Computed values

Compound & Space group & Case & Theory & Remark & Work function φ [eV] \\
\hline
LaAuIn(001) surface & Pnma & slab thickness = 12.3 Å & PBEsol & - & 3.09 \\
Ni2AlP & P21/c & (010) surface, 10.9 Å film & r2SCAN & - & 4.78 \\
Fe$_2$CoPdNi$_2$(100) surface & C2/m & slab thickness = 15.1 Å & r2SCAN & - & 4.17 \\
La$_2$Cr$_2$CSi$_2$(100) surface & I4/mmm & slab thickness = 4.0 Å & r2SCAN & - & 3.15 \\
NbIr(101) surface & P4/mmm & slab thickness = 11.4 Å & HISS & doubtful: the cells may differ in a second way, such as a distortion that only some of them made, so their differences needn't come from the stated change & 4.42 \\
HfNbTi$_3$C$_5$(110) surface & I4mm & slab thickness = 6.6 Å & HSE12s & - & 3.89 \\
LaFe$_2$C$_2$(010) surface & Fddd & slab thickness = 8.5 Å & OFR2 & - & 3.15 \\
Hf4MoGe3 & I4/mcm & (101) surface, 9.3 Å film & r2SCAN & - & 3.84 \\
La$_2$PdNiCu(010) surface & P2$_1$/m & slab thickness = 6.2 Å & HSEsol & - & 3.08 \\
Ag3GeS4 & Pmn21 & (010) surface, 13.6 Å film & PBEsol & - & 5.84 \\
FeCo$_2$Pt & - & slab model of the (100) surface, ~7 Å thick, outermost Fe replaced by Mn & HSE06 & - & 4.26 \\
LaYGeSe(11-20) surface & R3m & slab thickness = 6.3 Å & HSE12s & - & 3.39 \\
NbW2Mo & Immm & (010) surface, 6.7 Å film & r2SCAN+SOC & - & 4.74 \\
Mg3PdIn & - & (001) film, about 9 Å thick (on the ordered crystal's own axes) & HSE06 & doubtful & 4.02 \\
Hf$_2$CoGe$_2$(100) surface & P4/mbm & slab thickness = 9.3 Å & PBEsol & - & 3.88 \\
WCoNi2 & I4/mmm & (100) surface, 7.0 Å film & LDA & - & 5.16 \\
MgTiZn$_2$(110) surface & Fm-3m & slab thickness = 8.9 Å & HSE12 & - & 4.30 \\
SrMg$_2$PtGa & - & slab model of the (100) surface, ~9 Å thick, outermost Ga replaced by In & AM05 & - & 2.83 \\
SnZnSSe & - & In$_\text{Zn}$ in a sheet, on 1 of 9 sublattice sites & r2SCAN & doubtful & 4.09 \\
Pd$_2$Au$_8$Ag(001) surface & C2/m & slab thickness = 12.3 Å & HISS & - & 4.87 \\
Co$_4$Pd$_2$Ni(11-20) surface & R3m & slab thickness = 3.9 Å & PBEsol & - & 4.68 \\
CeRuAsO(100) surface & P4/nmm & slab thickness = 6.1 Å & PBEsol & - & 3.66 \\
NiAs-type niobium monosulfide(10-10) surface & - & slab thickness = 16.9 Å & r2SCAN+D3(BJ)-ATM & - & 4.07 \\
ScMnRh$_2$(110) surface & Fm-3m & slab thickness = 6.5 Å & HSE06 & - & 4.08 \\
YOs$_2$Si$_2$(100) surface & I4/mmm & slab thickness = 6.2 Å & r2SCAN+SOC & - & 4.43 \\
Ta$_4$Ru$_3$Al(110) surface & P4/mmm & slab thickness = 10.6 Å & v2-sregTM & - & 4.52 \\
AlGeTe3 & Cmc21 & sheet, 2 layers & vdW-DF2 & - & 5.41 \\
Ta$_2$NbC$_3$(10-10) surface & P-3m1 & slab thickness = 10.9 Å & PBEsol & - & 4.25 \\
Ca2Pd2Ga & C2/c & (010) surface, 11.3 Å film & r2SCAN & - & 3.25 \\
Fe$_5$Ir(110) surface & P4/mmm & slab thickness = 7.9 Å & r2SCAN+rVV10 & - & 5.04 \\
Fe3Co2Ni & P4mm & (110) surface, 5.2 Å film & r2SCAN & - & 4.62 \\
TaNb$_2$VC$_2$(11-20) surface & P3m1 & slab thickness = 9.2 Å & r2SCAN & - & 3.39 \\